Relaxed structures from a DFT study of CoCl adsorbed on Al/Co-terminated CoAl(110) precovered with 6.6 CH3 per nm²

They can include metastable forms and reference structures, such as a clean host or a free molecule. Learned potentials proposed many of the starting structures, and made any amorphous part.

A slab (Al32C6ClCo33H18), relaxed in rev-vdW-DF2 with the first 32 atoms held:
90
Lattice="9.8332 0 0 -3.2777 9.2708 0 0 0 22.5" pbc="T T F"
Al 0 0 6
Co 2.458 0 6
Al 4.917 0 6
Co 7.375 0 6
Co -0.819 2.318 6
Al 1.639 2.318 6
Co 4.097 2.318 6
Al 6.555 2.318 6
Al -1.639 4.635 6
Co 0.819 4.635 6
Al 3.278 4.635 6
Co 5.736 4.635 6
Co -2.458 6.953 6
Al 0 6.953 6
Co 2.458 6.953 6
Al 4.917 6.953 6
Co 0.819 1.159 8.007
Al 3.278 1.159 8.007
Co 5.736 1.159 8.007
Al 8.194 1.159 8.007
Al 0 3.477 8.007
Co 2.458 3.477 8.007
Al 4.917 3.477 8.007
Co 7.375 3.477 8.007
Co -0.819 5.794 8.007
Al 1.639 5.794 8.007
Co 4.097 5.794 8.007
Al 6.555 5.794 8.007
Al -1.639 8.112 8.007
Co 0.819 8.112 8.007
Al 3.278 8.112 8.007
Co 5.736 8.112 8.007
Al 0 0.014 10.012
Co 2.446 0.01 9.97
Al 1.625 2.324 9.976
Co 4.101 2.302 9.99
Al 6.553 2.326 10.043
Co 8.982 2.344 10.006
Co 0.817 4.636 9.993
Co 5.728 4.637 10.014
Al 8.18 4.647 10.049
Co 2.461 6.945 10.041
Co -2.447 6.953 9.99
Al 0.009 6.959 10.012
Al 1.65 9.26 10.008
Co 4.117 9.256 9.988
Al 3.27 4.631 10.066
Al 4.919 6.952 10.08
Co 0.85 1.227 11.936
Al 3.301 1.097 11.998
Co 5.751 1.104 11.974
Al 8.177 1.167 12.019
Co 2.363 3.353 11.978
Al 4.819 3.392 12.012
Al -0.059 3.522 12.02
Co -0.767 5.87 11.986
Al 6.583 5.895 12.023
Co 0.818 8.145 11.977
Al -1.623 8.16 12.005
Co 7.326 3.508 12.1
Al 1.613 5.768 12.079
Al 3.317 8.124 12.061
Co 5.815 8.221 12.057
Co 4.04 5.775 12.165
C 1.169 2.591 13.6
Co 5.658 4.652 13.7
C 6.418 0.524 13.84
C 0.116 8.866 13.818
H 1.114 1.496 13.857
C 0.01 5.727 13.893
H 2.149 2.937 14.015
C 6.135 8.292 14.074
H 3.481 0.639 14.193
H 0.393 3.062 14.232
C 3.984 5.624 14.218
H -0.846 8.516 14.24
H 3.047 8.764 14.246
H 7.372 0.894 14.254
H 5.625 1.112 14.328
H 1.039 5.954 14.255
H 0.914 8.314 14.339
Cl 7.353 3.535 14.401
H -0.269 4.783 14.377
H -0.613 6.505 14.355
H 6.821 7.517 14.46
H 5.159 8.084 14.536
H 6.478 9.257 14.479
H 3.118 5.039 14.562
H 3.877 6.651 14.604
H 4.824 5.256 14.988

A slab (Al32C6ClCo33H18), relaxed in rev-vdW-DF2 with the first 32 atoms held:
90
Lattice="9.8332 0 0 -3.2777 9.2708 0 0 0 22.5" pbc="T T F"
Al 0 0 6
Co 2.458 0 6
Al 4.917 0 6
Co 7.375 0 6
Co -0.819 2.318 6
Al 1.639 2.318 6
Co 4.097 2.318 6
Al 6.555 2.318 6
Al -1.639 4.635 6
Co 0.819 4.635 6
Al 3.278 4.635 6
Co 5.736 4.635 6
Co -2.458 6.953 6
Al 0 6.953 6
Co 2.458 6.953 6
Al 4.917 6.953 6
Co 0.819 1.159 8.007
Al 3.278 1.159 8.007
Co 5.736 1.159 8.007
Al 8.194 1.159 8.007
Al 0 3.477 8.007
Co 2.458 3.477 8.007
Al 4.917 3.477 8.007
Co 7.375 3.477 8.007
Co -0.819 5.794 8.007
Al 1.639 5.794 8.007
Co 4.097 5.794 8.007
Al 6.555 5.794 8.007
Al -1.639 8.112 8.007
Co 0.819 8.112 8.007
Al 3.278 8.112 8.007
Co 5.736 8.112 8.007
Co 2.469 0.01 10.047
Co 7.394 0.009 10.013
Co -0.821 2.32 9.986
Al 1.645 2.296 10.017
Co 4.108 2.319 10.018
Al 6.566 2.347 10
Co 0.819 4.609 9.982
Al 3.259 4.636 10.045
Al 8.17 4.619 9.98
Co 5.706 4.655 10
Co -2.452 6.94 9.977
Al 0.002 6.953 10.024
Co 2.447 6.965 10.007
Al 4.896 6.957 10.044
Al -3.267 9.265 10.025
Al 4.929 0.009 10.055
Co -0.932 5.728 11.915
Co 0.765 1.129 12.048
Al 8.255 1.168 12.021
Co 5.859 1.28 11.983
Co 2.388 3.383 11.998
Al -0.023 3.453 11.985
Al 4.91 3.552 12.003
Al 1.566 5.702 11.969
Al 6.477 5.836 12.009
Al -1.643 8.065 12.003
Co 5.78 8.088 12.005
Al 3.326 8.195 12.033
Al 3.334 1.15 12.069
Co 7.38 3.536 12.08
Co 4.023 5.788 12.121
Co 0.817 8.095 12.089
C 6.09 2.554 13.636
C -1.148 4.522 13.618
H -0.857 5.647 13.666
Co 2.413 6.914 13.692
H 5.801 1.438 13.763
C 2.682 2.219 13.793
C 6.558 7.421 13.826
C -0.284 1.229 13.888
H 2.357 3.294 13.898
H 8.505 0.969 14.177
H 5.295 3.098 14.192
H -0.306 4.053 14.171
C 3.885 5.647 14.178
H 6.609 6.363 14.161
H -2.327 7.839 14.225
H 3.638 2.114 14.33
H 6.977 2.648 14.275
H 7.83 4.473 14.309
H 0.308 0.466 14.404
H 1.944 1.642 14.354
H -0.096 2.196 14.375
H 5.732 7.869 14.399
Cl 0.758 8.115 14.394
H 3.638 4.631 14.518
H 4.866 5.904 14.598
H 3.221 6.279 14.962

A slab (Al32C6ClCo33H18), relaxed in rev-vdW-DF2 with the first 32 atoms held:
90
Lattice="9.8332 0 0 -3.2777 9.2708 0 0 0 22.5" pbc="T T F"
Al 0 0 6
Co 2.458 0 6
Al 4.917 0 6
Co 7.375 0 6
Co -0.819 2.318 6
Al 1.639 2.318 6
Co 4.097 2.318 6
Al 6.555 2.318 6
Al -1.639 4.635 6
Co 0.819 4.635 6
Al 3.278 4.635 6
Co 5.736 4.635 6
Co -2.458 6.953 6
Al 0 6.953 6
Co 2.458 6.953 6
Al 4.917 6.953 6
Co 0.819 1.159 8.007
Al 3.278 1.159 8.007
Co 5.736 1.159 8.007
Al 8.194 1.159 8.007
Al 0 3.477 8.007
Co 2.458 3.477 8.007
Al 4.917 3.477 8.007
Co 7.375 3.477 8.007
Co -0.819 5.794 8.007
Al 1.639 5.794 8.007
Co 4.097 5.794 8.007
Al 6.555 5.794 8.007
Al -1.639 8.112 8.007
Co 0.819 8.112 8.007
Al 3.278 8.112 8.007
Co 5.736 8.112 8.007
Al 0.006 0.024 10.031
Co 2.451 0.003 9.982
Al 1.626 2.318 9.97
Co 4.099 2.294 9.98
Al 6.542 2.317 10.047
Co 8.986 2.34 10.004
Co 0.819 4.632 9.979
Al 3.271 4.644 10.041
Co 5.722 4.643 10.007
Al 8.166 4.644 10.038
Co -2.45 6.966 10.009
Al -0.005 6.954 10.014
Co 2.461 6.964 10.033
Al 1.642 9.257 10.018
Co 4.115 9.263 9.999
Al 4.915 6.966 10.085
Co 2.331 3.428 11.929
Al 3.259 1.132 12.004
Co 5.682 1.087 11.99
Al 8.183 1.198 12.022
Co 0.836 1.308 11.973
Al 4.799 3.407 11.975
Al -0.096 3.563 12.017
Co -0.83 5.817 11.967
Al 1.604 5.773 12.022
Al 6.548 5.899 12.03
Co 0.748 8.091 11.999
Co 7.267 3.506 12.091
Al 3.293 8.146 12.088
Al -1.634 8.169 12.07
Co 5.804 8.249 12.071
Co 4.028 5.803 12.156
C 2.036 2.102 13.595
Co 5.599 4.64 13.695
H 2.211 3.22 13.756
C -0.068 5.134 13.791
C 6.162 0.374 13.878
C -0.019 8.24 13.907
H 1.09 1.89 14.134
C 6.149 8.311 14.081
H 2.834 1.636 14.205
H -0.109 4.091 14.173
H 0.89 5.518 14.201
C 3.986 5.705 14.213
H 7.092 0.766 14.316
H 5.329 0.928 14.338
H -0.88 5.646 14.329
H 0.669 7.503 14.346
H -1.017 7.937 14.285
H 2.776 8.611 14.274
Cl 7.208 3.417 14.404
H 0.192 9.2 14.396
H 6.536 7.357 14.48
H 5.161 8.464 14.542
H -3.038 9.117 14.463
H 3.052 5.228 14.551
H 4.012 6.734 14.603
H 4.749 5.201 14.987

A slab (Al32C6ClCo33H18), relaxed in rev-vdW-DF2 with the first 32 atoms held:
90
Lattice="9.8332 0 0 -3.2777 9.2708 0 0 0 22.5" pbc="T T F"
Al 0 0 6
Co 2.458 0 6
Al 4.917 0 6
Co 7.375 0 6
Co -0.819 2.318 6
Al 1.639 2.318 6
Co 4.097 2.318 6
Al 6.555 2.318 6
Al -1.639 4.635 6
Co 0.819 4.635 6
Al 3.278 4.635 6
Co 5.736 4.635 6
Co -2.458 6.953 6
Al 0 6.953 6
Co 2.458 6.953 6
Al 4.917 6.953 6
Co 0.819 1.159 8.007
Al 3.278 1.159 8.007
Co 5.736 1.159 8.007
Al 8.194 1.159 8.007
Al 0 3.477 8.007
Co 2.458 3.477 8.007
Al 4.917 3.477 8.007
Co 7.375 3.477 8.007
Co -0.819 5.794 8.007
Al 1.639 5.794 8.007
Co 4.097 5.794 8.007
Al 6.555 5.794 8.007
Al -1.639 8.112 8.007
Co 0.819 8.112 8.007
Al 3.278 8.112 8.007
Co 5.736 8.112 8.007
Al 0.004 0.037 10.005
Co 7.383 0.004 9.992
Al 1.605 2.307 9.993
Co 4.082 2.297 9.967
Al 6.535 2.322 10.028
Co 8.981 2.354 10.031
Co 0.798 4.643 10.023
Al 3.275 4.629 10.028
Co 5.736 4.638 10.003
Co 2.489 6.936 9.989
Co -2.443 6.97 10.033
Al 4.929 6.952 10.039
Co -0.822 9.259 9.989
Al 1.651 9.255 9.967
Al 8.179 4.664 10.092
Al 0.012 6.952 10.057
Co 5.651 1.071 11.942
Co 2.338 3.409 11.936
Al 3.224 1.139 11.97
Al 8.141 1.211 12.008
Al 4.804 3.39 11.954
Al 1.676 5.807 11.994
Al 6.552 5.883 12.022
Al -1.585 8.138 12.034
Al 3.329 8.075 12.004
Co 0.915 8.2 11.954
Co 5.798 8.237 11.962
Co 0.786 1.22 12.077
Co 7.246 3.477 12.103
Al -0.09 3.565 12.059
Co 4.084 5.782 12.104
Co -0.746 5.889 12.247
C 2.168 2.128 13.633
C 2.147 8.992 13.619
C 9.182 0.212 13.66
H 2.443 3.243 13.728
Co 5.6 4.613 13.688
H 5.754 8.348 13.775
H 5.51 0.813 13.892
C -0.057 4.768 13.944
C -1.222 7.2 13.957
H 0.161 3.684 14.102
H -1.572 8.25 14.106
H 1.189 8.649 14.066
H 8.325 0.669 14.202
H 3.007 1.62 14.16
C 4.051 5.794 14.168
H 2.941 8.486 14.208
H 0.224 0.422 14.287
H 1.304 2.023 14.305
Cl 7.074 3.202 14.396
H 0.833 5.265 14.369
H 3.06 5.458 14.517
H -1.992 6.594 14.46
H -0.281 7.157 14.519
H -0.909 4.933 14.606
H 4.217 6.809 14.565
H 4.711 5.16 14.951

A slab (Al32C6ClCo33H18, net moment 0.1 μB), relaxed in rev-vdW-DF2 with the first 32 atoms held:
90
Lattice="9.8332 0 0 -3.2777 9.2708 0 0 0 22.5" pbc="T T F"
Al 0 0 6
Co 2.458 0 6
Al 4.917 0 6
Co 7.375 0 6
Co -0.819 2.318 6
Al 1.639 2.318 6
Co 4.097 2.318 6
Al 6.555 2.318 6
Al -1.639 4.635 6
Co 0.819 4.635 6
Al 3.278 4.635 6
Co 5.736 4.635 6
Co -2.458 6.953 6
Al 0 6.953 6
Co 2.458 6.953 6
Al 4.917 6.953 6
Co 0.819 1.159 8.007
Al 3.278 1.159 8.007
Co 5.736 1.159 8.007
Al 8.194 1.159 8.007
Al 0 3.477 8.007
Co 2.458 3.477 8.007
Al 4.917 3.477 8.007
Co 7.375 3.477 8.007
Co -0.819 5.794 8.007
Al 1.639 5.794 8.007
Co 4.097 5.794 8.007
Al 6.555 5.794 8.007
Al -1.639 8.112 8.007
Co 0.819 8.112 8.007
Al 3.278 8.112 8.007
Co 5.736 8.112 8.007
Al 1.639 2.301 10.018
Co 4.096 2.32 10.008
Al 6.55 2.327 9.971
Co 9.009 2.319 9.974
Co 0.826 4.618 9.984
Al 3.259 4.642 10.049
Al 8.179 4.625 10.001
Co 5.7 4.657 9.989
Co -2.439 6.936 9.985
Al 4.91 6.95 10.048
Co 2.45 6.964 10.011
Al -3.258 9.261 10.024
Co 4.124 9.267 9.994
Co 2.47 0.006 10.062
Al 4.927 0.007 10.058
Al 0.004 6.946 10.066
Co 7.327 3.42 11.929
Co 0.775 1.149 12.028
Al 8.264 1.15 12.005
Co 5.851 1.268 11.961
Co 2.386 3.394 11.99
Al -0.047 3.468 11.996
Al 4.886 3.534 12
Co -0.902 5.679 12.015
Al 1.565 5.716 12.009
Al 6.53 5.787 12.016
Al -1.626 8.049 12.044
Co 5.814 8.09 12.006
Al 3.355 8.203 12.01
Al 3.339 1.166 12.091
Co 4.055 5.793 12.123
Co 0.85 8.128 12.116
C 6.123 2.654 13.588
Co 2.488 6.958 13.696
C 2.741 2.296 13.806
C -0.25 1.453 13.855
H 6.061 1.587 13.941
H 7.116 3.032 13.933
H 2.328 3.343 13.894
C 6.61 7.604 13.854
C -0.83 5.273 14.025
H 8.547 1.178 14.16
H 5.386 3.212 14.199
C 3.958 5.685 14.177
H 6.653 6.566 14.229
H 3.701 2.275 14.342
H -0.105 2.457 14.293
H -2.285 8.045 14.257
H 0.37 0.744 14.418
H 2.046 1.676 14.376
H 0.017 4.675 14.409
H 5.779 8.103 14.379
Cl 0.922 8.275 14.402
H 3.684 4.685 14.543
H 8.091 4.825 14.451
H -0.7 6.272 14.465
H 4.957 5.922 14.569
H 3.344 6.367 14.957
